r2SCAN run on TaN (space group #189), Y in solid solution, rich limits set by the pure elements or spontaneous vacancies, ignoring other compounds (remark: this method missed its lab check; may not be converged with the cell's size; this route is in doubt) finished: activation energy for Ta-vacancy-mediated diffusion at equilibrium under Ta-rich conditions, referenced to the most stable site = 6.73 eV, equilibrium activation energy Q for diffusion via Ta vacancies in the N-rich limit, measured from its lowest-energy site = 4.03 eV
optB86b-vdW on r2SCAN geometries run on Ta2C (space group #164), Ca in solid solution, rich limits set by the pure elements or spontaneous vacancies, ignoring other compounds (remark: the same calculation in r2SCAN missed its lab check) finished: activation energy for Ta-vacancy-mediated diffusion at equilibrium under Ta-rich conditions, referenced to the most stable site = 8.18 eV, equilibrium activation energy Q for diffusion via Ta vacancies in the C-rich limit, measured from its lowest-energy site = 7.19 eV